First-principles data

compound  symmetry  functional  result
Ag2HgF4  Imma  r²SCAN shifted to the HSE06 gap  static refractive index n(0) 1.78; ion-clamped dielectric constant 3.16; optical constant n at 589 nm 1.89; long-wavelength birefringence 0.075; birefringence Δn at 589 nm 0.112; optical absorption edge at 1 μm⁻¹ (direct transitions only) 2.29 eV
SrCa2  Cmcm  r2SCAN  cell volume per atom 47 A^3/atom
Mo5 Ti4  C2/m  r2SCAN  mean net atomic charge of Ti from Bader analysis 1.08 e; mean net atomic charge of Mo from Bader analysis -0.87 e
Cs2 Rh3 S4  Fmmm  r²SCAN+rVV10  conduction-band effective mass 4.00 m0
Mg2 Rh4 Sn1 Zr1  P4/mmm  r2SCAN  cell volume per atom 16 A^3/atom
Au2 Sn3 Y2  Cmcm  r2SCAN  cell volume per atom 24 A^3/atom
Co2 Cu1 Sc2  P4/mbm  r2SCAN  Sc atomic magnetic moment μ(Sc) -0.20 μ_B; Co atomic magnetic moment μ(Co) 1.26 μ_B
Ga2 In1 Ti3  P4/mmm  r2SCAN  incompressibility 119 GPa
Gd1 Li1 P2 S6  P-1  r2SCAN  me* (10° from [01−1]) 36 m0
Eu2 O1 P2 Sr2  I4/mmm  r²SCAN+rVV10  ρ × λ (worst axis) 446 ×10⁻¹⁶ Ω m²; spin polarization of the current 21 %
Al2 Cu2 Hf1 Ni2 Ti1  P-4m2  r2SCAN  dNN(Cu–Al) 2.55 Å; dNN(Ti–Cu) 2.55 Å; dNN(Ni–Al) 2.56 Å; dNN(Ti–Ni) 2.56 Å; dNN(Hf–Ni) 2.65 Å
Y1 Zr2  Cmcm  r2SCAN  real part of the dielectric constant at a wavelength of 633 nm -2.4; ε″(633 nm) 28